Calculated properties

| Compound | Space group | Case | Method | Remark | Result |
|---|---|---|---|---|---|
| Na2HgSiS4 | I-42m | -4.5% uniaxial strain along [110] | DFT-PBEsol | - | volume per atom 23.4 Å^3/atom |
| Ga4As3Bi | P-43m | - | PBEsol+D3(BJ) | - | calculated E_gap 0.00 eV |
| tetragonal Mg₂SiGeAs₄ | #82 | - | AM05 | - | formation energy per atom -0.26 eV atom⁻¹ |
| hexagonal Zn₂C | #194 | with the lattice vectors of Al₂C | DFT (r2SCAN) | without LO-TO splitting | highest-frequency Γ mode without LO–TO splitting 494 1/cm |
| trigonal NaScSe₂ | #164 | - | hybrid DFT (HSE06) | - | volume per atom 23.3 Å^3/atom |
| rhombohedral Cu₂MoBr₆ | #148 | under biaxial strain of -1.2% in the (0001) plane | r2SCAN+D3(BJ) | - | magnetic moment 0.22 μ_B/atom |
| trigonal In₂Al₄N₃Sb₃ | #156 | - | HISS | - | calculated E_gap 0.00 eV |
| cubic ordered RbCl₀.₂₅Br₀.₇₅ | #221 | -2.4% uniaxial deformation along [110] | BEEF-vdW | - | lowest zone-centre optic mode frequency (negative when imaginary) 28.15 1/cm |